* Ag2BiCl2F3 (space group P-1): HSE calculated minimum direct energy gap 3.30 eV, bandgap calculated with spin–orbit coupling (SOC) 3.17 eV, calculated density 4.80 g cm⁻³, ΔE vs. competing phases 32 meV/atom
* BaBeSe2 (space group I-42d): r2SCANh calculated minimum direct energy gap 2.63 eV, calculated density 5.02 g cm⁻³, ΔE vs. competing phases 134 meV/atom
* orthorhombic H1 K3 Mo1 O5 (space group Pnma): HSE calculated minimum direct energy gap 5.20 eV, bandgap calculated with spin–orbit coupling (SOC) 5.19 eV, calculated density 2.57 g cm⁻³, ΔE vs. competing phases -2 meV/atom
* monoclinic Hf1 Nb1 O4 (space group C2/c): r²SCAN calculated minimum direct energy gap 0.60 eV